Experimentally, Fe3Si (Fm-3m) has a formation enthalpy of -93.8 kJ/mol (298 K). PET-OMat-S (machine-learned potential) gives Fe3Si in Pm-3n an enthalpy of formation of -0.28 eV atom⁻¹.